DFT results

gaseous SbEt2, name: diethylantimony by ωB97M-V//ωB97X-D3(BJ) → Sb 5p weight in the hole orbital created by vertical ionization 94 %, RMS radius of the orbital vacated by vertical ionization 1.8 angstrom
gaseous Sb(SH)2, name: bis(sulfanyl)antimony by ωB97M-V//ωB97X-D3(BJ) → Sb 5p weight in the hole orbital created by vertical ionization 72 %, S 3p weight in the hole orbital created by vertical ionization 26 %, RMS radius of the orbital vacated by vertical ionization 2.0 angstrom
gaseous SbBr2, name: antimony dibromide by ωB97M-V//ωB97X-D3(BJ) → Sb 5p weight in the hole orbital created by vertical ionization 76 %, Br 4p weight in the hole orbital created by vertical ionization 22 %, RMS radius of the orbital vacated by vertical ionization 1.9 angstrom
gaseous SbMe, name: methylantimony by ωB97M-V//ωB97X-D3(BJ) → Sb 5p weight in the hole orbital created by vertical ionization 96 %, RMS radius of the orbital vacated by vertical ionization 1.7 angstrom
gaseous SbHF2, name: difluorohydridoantimony by ωB97M-V//ωB97X-D3(BJ) → Sb 5p weight in the hole orbital created by vertical ionization 40 %, H 1s weight in the hole orbital created by vertical ionization 20 %, F 2p weight in the hole orbital created by vertical ionization 19 %, Sb 5s weight in the hole orbital created by vertical ionization 18 %, RMS radius of the orbital vacated by vertical ionization 1.7 angstrom